Rh (Fm-3m), adsorbed atomic O on the (111) surface, unreconstructed, with the A step (close-packed, with a square microfacet), on the vicinal (557) surface with terraces 13.1 Å wide, one O per 8.0 Å of step, with O in the terrace's middle, bonded to 1 Rh of the terrace | PBEsol (remark: not checked against measurements; on a coarse k-mesh; may be a saddle) | relative energy (lowest-energy mid-terrace site set to zero) 1.60 eV
gaseous HfI2⁺, doublet, cation of: hafnium diiodide | ωB97X-D3(BJ) | Hf Hirshfeld charge 0.81 e | Hirshfeld charge q(I) per atom 0.10 e | Hirshfeld spin density on Hf 0.97 | Hirshfeld ρ_s per I atom 0.01
bare Si(001)-2×1, band of the rock of AsH2 bonded to Si (one mode per cell) at the reacting site after the step AsH3(g) → AsH2* + H* (at neighbouring atoms of two dimers in one row (bare Si and bare Ge)), in-plane cell area of 2.4 nm² | r2SCAN+rVV10 (remark: the product may have lower forms) | harmonic frequency 625 cm⁻¹ | harmonic wavenumber with deuterium substituted for hydrogen 459 cm⁻¹
AlN(10-10) with Al-NH2 and N-H surface groups, one on each top Al and N atom, reaction N-H* + TiCl4 → N-TiCl3* + HCl (first ligand exchange), A = 0.93 nm² per surface cell | rev-vdW-DF2//r2SCAN+rVV10 (remark: not checked against measurements) | E_ads before reaction (negative = bound) -1.34 eV
SiO2 on 4H-SiC(11-20), Si atom (bonded to 3 C at 1.88 to 1.97 Å and 1 Si at 2.44 Å; 1.9 Å from the defect's centre; 2.4 Å into the 4H-SiC from the interface) at a C vacancy (charge -2; 3.8 Å into the 4H-SiC from the interface) in a stack | HSE06 ΔSCF (remark: atoms' shifts narrowly missed their lab check; one small model of the interface; the frozen core made Si's shifts 12% too large in test molecules) | defect-induced shift in the Si 2p binding energy of the same atom -1.93 eV
homogeneous gas reaction PtF6 + SiH3 → PtF5 + SiH3F (abstraction route) | ωB97M-V on a saddle from the learned potential OrbMol-v2 (remark: not checked against measurements; DFT didn't confirm this saddle; strong spin-orbit coupling is left out) | electronic energy of the doublet transition state relative to the separated reactants -493.3 kJ mol⁻¹
[Zr(H2PO4)(OH)(H2O)6]²⁺ dissolved in water, dodecahedral, singlet, ligand bound by 1 phosphoryl O, protonated at phosphoryl O ×2; ligand, in any protonation state: phosphate | ωB97M-V/SMD//B3LYP-D4 with no outer waters | Wiberg bond order from Zr to the ligand's phosphoryl O 0.61 | WBI(Zr–OH) 0.94 | smallest WBI between Zr and a coordinated water molecule 0.30 | highest Wiberg bond index (WBI) between Zr and a coordinated water molecule 0.36
low-density a-InGaZnO4 (ρ = 5.24 g/cm³), O atom (neighbours Ga at 1.86 Å (which has 4 O), Zn at 1.99 Å (5 O), Zn at 2.06 Å (5 O), In at 2.34 Å (6 O)), defect-free, melt-quenched sample 5 | LAK ΔSCF on r2SCAN geometries (remark: not checked against measurements; a learned potential made the glass) | O 1s core-level shift (CLS) from the mean O binding energy in the pristine film 0.05 eV
a vacancy of Se in free-standing monolayer SnSe (puckered) | rev-vdW-DF2 | lowest-energy charge state for a mid-gap Fermi level 0.00 e
Σ3 (11-1)_1/(-1-15)_2 ATGB (rotation axis [1-10]) in diamond-cubic Ge | r²SCAN (remark: may depend on the cell's size) | largest interstitial void radius, measured to the nearest nucleus 2.85 Å
As in place of one Mo atom 3.0 Å below the Mo(100) surface | r2SCAN+rVV10 on rescaled rev-vdW-DF2 geometries (remark: the same calculation in rev-vdW-DF2 missed its lab check on pure metals) | substitutional incorporation energy (As source: gaseous AsH3 minus 3/2 H2, Mo sink: crystalline Mo) -0.39 eV | E_seg (vs. equivalent site 4.6 Å deep, negative when this site is preferred) -0.50 eV
an adatom of Hf on free-standing monolayer 2H-MoSe2 | HSE06 (remark: the same atoms are lower as another defect; such sites, shapes and spins missed their lab check) | nearest-neighbour Hf–Se distance in charge state +2 2.56 Å | vertical height of Hf above the outermost atomic layer of the monolayer, charge state +2 1.65 Å | Bader charge on Hf (q = +2) 1.44 e | total magnetic moment (spin only) in charge state +1 3 Bohr magnetons | nearest-neighbour Hf–Se distance in charge state +1 2.63 Å | vertical height of Hf above the outermost atomic layer of the monolayer, charge state +1 1.78 Å